Computed values

Q: What does r2SCAN with spin–orbit coupling give for CaGe3S4 (Cmcm) (remark: The undoped crystal's own electrons and holes change the coefficient by 10 μV/K or more up to 10¹⁸ per cm³ at 900 K, and the second set's often at heavier doping and lower temperature too. Those values hang on the gap, and on giving electrons and holes the same relaxation time. r2SCAN usually makes a gap too narrow. HSE06 gives these bands a gap of 1.10 eV)?
A: The undoped conductivity over relaxation time (a, 600 K) is 0.00065 ×10¹⁸ per Ω m s, the undoped conductivity over relaxation time (a, 900 K) is 0.021 ×10¹⁸ per Ω m s, the undoped conductivity over relaxation time (b, 600 K) is 0.0013 ×10¹⁸ per Ω m s, the undoped conductivity over relaxation time (b, 900 K) is 0.035 ×10¹⁸ per Ω m s, the undoped conductivity over relaxation time (c, 600 K) is 0.0042 ×10¹⁸ per Ω m s and the undoped conductivity over relaxation time (c, 900 K) is 0.094 ×10¹⁸ per Ω m s.